Calculated properties

Q: What does G0W0@ωB97X-D3(BJ)//ωB97X-D3(BJ) give for gaseous Mo(C6H6)(CO) (name: (benzene)(carbonyl)molybdenum) (remark: not checked against measurements)?
A: The binding energy of the occupied level numbered 7 from the HOMO, degenerate sets counted once is 14.3 eV, the binding energy of the occupied level numbered 8 from the HOMO, degenerate sets counted once is 14.9 eV, the binding energy of the occupied level numbered 9 from the HOMO, degenerate sets counted once is 14.9 eV, the binding energy of the occupied level numbered 10 from the HOMO, degenerate sets counted once is 16.0 eV, the binding energy of the occupied level numbered 11 from the HOMO, degenerate sets counted once is 17.5 eV and the binding energy of the occupied level numbered 12 from the HOMO, degenerate sets counted once is 17.6 eV.